crystal	case	method	remark	log10 of the relative uptake rate on Ru(0001) versus HfO₂ at 150 °C
bare ruthenium(0001) versus amorphous HfO₂, OH coverage 6.7 nm⁻²	initial uptake of HfCl4 after the inhibitor diethyl disulfide (100 Pa; a full layer wherever it stays), precursor partial pressure 10 Pa	transition-state theory on optB88-vdW//r²SCAN+rVV10 (no better than guessing on published processes)	r2SCAN+rVV10 missed its lab check on sticking probabilities; first steps on ideal surfaces, not a film's selectivity; one patch of a glass that a learned potential made; this approach missed its lab check on selectivity; uptake on HfO2 may be too high; uptake on Ru(0001) is rough	-6.0